formula & space group & functional & volume [Å³ per atom] \\
\hline
In₃Ni₂Sr₃ & C2/m & r2SCAN & 27.2 \\
thulium carbodiimide & R3̄c & r2SCAN+rVV10 & 15.2 \\
CoO₆TeW & P2₁2₁2 & r2SCAN+U+rVV10 & 12.8 \\
GaLuNi & Pnma & r2SCAN & 16.8 \\